monosodium phosphate (NaH2PO4) in Fdd2; r2SCAN meta-GGA; density 2.52 g/cm³; energy above competing phases 6 meV/atom; cohesive energy 4.48 eV/atom [experiment: NaH2PO4 (P21/c): density 2.36 g/cm³]
Cs2Ag3ZrF12 in R-3m; r2SCAN meta-GGA; largest atomic moment 0.53 μB; magnetisation 0.03 T; lead of parallel spins over the best other order -88 meV per magnetic atom
Hg4Au3Ag5P8 in P2/m; r²SCAN+rVV10; volume 21.2 Å³ per atom
NiMn3Si4 in R3; r2SCAN meta-GGA; net moment 0.65 μB per atom
Cr4K3F12 in R-3m; r²SCAN+U; largest atomic moment 3.18 μB; magnetisation 0.64 T; lead of parallel spins over the best other order 4 meV per magnetic atom
chromium(II) chloride (CrCl2) in Pnnm, double counting: following, kelvin: 600; PBEsol+DMFT at 600 K, paramagnetic; gap of the paramagnet by DMFT 1.7 eV; paramagnet's largest lasting local moment along one axis by DMFT 4.0 μB
PdZrSi in Pnma; DFT (PBE); volume 16.6 Å³ per atom
ZrOF2 in P4/mmm; DFT (PBE); energy of formation -3.52 eV per atom
Cs2NiPdF6 in R-3m; r²SCAN+U; energy of formation -2.37 eV per atom
galena (PbS) in Fm-3m; r²SCAN+rVV10; density 7.58 g/cm³; energy above competing phases -355 meV/atom; cohesive energy 3.76 eV/atom [experiment: density 7.5973 g/cm³ (cubic), cohesive energy 135.9 kcal/mol, or 2.947 eV per atom (NaCl type)]
AlPd2Sr2 in Fdd2; r2SCAN meta-GGA; shear modulus 24 GPa; Young's modulus 63 GPa
PrSiB3 in I-4m2, non-spin-polarized; DFT (PBE); bulk modulus 135 GPa